{"compound": "orthorhombic ordered Cs0.75Rb0.25Sr0.5Ca0.5As", "space_group": "Fmm2, no. 42", "method": "rev-vdW-DF2", "average electron effective mass [m₀]": 0.21}
{"compound": "InAl5GaP4Sb3", "space_group": "Cm", "method": "vdW-DF-C09", "hole effective mass mh* harmonically averaged over directions [m₀]": 0.325}
{"compound": "orthorhombic MgCd2S3", "space_group": "Immm, no. 71", "system": "applied [010]–[001] shear of +4.5%", "method": "GGA-PBEsol", "E_strain [meV per atom]": 4.581, "shear stress [GPa]": 1.708}
{"compound": "rhombohedral NaAg2ScCl6", "space_group": "R-3, no. 148", "method": "HSE06+BSE", "ground-state direct-exciton binding energy [eV]": 0.991, "optical gap (lowest bright exciton) [eV]": 3.766, "BSE refractive index at 589 nm": 2.053}
{"compound": "Ge5SSe3Te", "space_group": "R3m", "system": "-1% biaxial strain in the (0001) plane", "method": "GGA-PBEsol", "remark": "doubtful: it relaxed to a cell whose proportions differ from the given one's by over 8%", "frequency of the lowest Γ-point optical mode (negative values denote imaginary frequencies) [1/cm]": 45.87}
{"compound": "rhombohedral Mg2LaTaO6", "space_group": "R-3, no. 148", "method": "SevenNet-l3i5+D3(BJ) (machine-learned potential)", "remark": "without LO-TO splitting", "highest-frequency Γ mode without LO–TO splitting [1/cm]": 753}
{"compound": "orthorhombic La2NiGe3", "space_group": "Pmm2, no. 25", "method": "r²SCAN", "electronic DOS in a window of about ±0.2 eV centered on the Fermi energy [states/eV per atom]": 0.465, "free-carrier plasma energy averaged over all directions [eV]": 2.241, "⟨ρλ⟩ (orientational average) [10⁻¹⁶ Ω m²]": 40.23}
{"compound": "rhombohedral ScV3O6", "space_group": "R3, no. 146", "method": "BLYP", "remark": "doubtful: it includes the strain energy of another functional's geometry", "heat of formation [eV per atom]": -2.80}